Computed values

4H-carborundum, carbon-site vacancy, 4H polytype, charge +1, spin 1/2, on the quasi-cubic site of C, about Cs symmetry, nucleus: C with 4 Si at 1.86 to 1.89 Å, 3.74 Å from the atom with the most spin, mean of 2 alike by r2SCAN on HSE06 geometries → net spin on the atom (in its Voronoi cell) 0.024 electrons
c-elemental silicon, rhodium substitutional, charge 0, spin 1/2, about C3v symmetry, nucleus: Si with 4 Si at 2.35 to 2.36 Å, 3.79 Å from the atom with the most spin, mean of 3 alike by DD-PBE0 on HSE06 geometries (remark: sensitive to the k-mesh) → net spin on the atom (in its Voronoi cell) 0.027 electrons
monoclinic hafnium(IV) oxide, indium incorporated on the hafnium sublattice paired with an oxygen-site vacancy, charge 0, spin 1/2, on the O site with 3 Hf at a mean 2.08 Å, about C1 symmetry, nucleus: Hf with 6 O at 2.03 to 2.16 Å, 3.86 Å from the atom with the most spin by r2SCAN on HSE06 geometries (remark: this charge is never the stable one) → net spin on the atom (in its Voronoi cell) 0.119 electrons
bixbyite diindium trioxide, indium–oxygen divacancy, charge 0, spin 1/2, on the In site with 6 O at a mean 2.19 Å, about C1 symmetry, nucleus: In with 6 O at 2.05 to 2.28 Å, 2.28 Å from the atom with the most spin by HSE06 (remark: this charge is never the stable one) → net spin on the atom (in its Voronoi cell) -0.005 electrons, net s spin on the atom (in its PAW sphere) -0.002 electrons, net p spin on the atom (in its PAW sphere) -0.005 electrons, net d spin on the atom (in its PAW sphere) -0.001 electrons
beta-trisilicon tetranitride in P6_3/m, zinc incorporated on the silicon sublattice, charge -1, spin 1/2, about Cs symmetry, nucleus: Si with 4 N at 1.73 to 1.74 Å, 3.33 Å from the atom with the most spin, mean of 2 alike by r2SCAN on HSE06 geometries → net spin on the atom (in its Voronoi cell) 0.000 electrons
zinc-blende SiGe in F-43m, interstitial Ge, an ordered alloy, charge +1, spin 1/2, about Cs symmetry, nucleus: Ge with 4 Si at 2.40 to 2.43 Å, 3.18 Å from the atom with the most spin, mean of 2 alike by r2SCAN on HSE06 geometries (remark: this charge is never the stable one) → net spin on the atom (in its Voronoi cell) 0.015 electrons
low quartz (silicon(IV) oxide), lead incorporated on the silicon sublattice, charge +1, spin 1/2, about C1 symmetry, nucleus: Pb with 4 O at 1.97 to 2.21 Å, part of the defect, 2.21 Å from the atom with the most spin by PBEsol on HSE06 geometries (remark: HSE06, which gave the structure, may spread the hole too far) → net spin on the atom (in its Voronoi cell) -0.005 electrons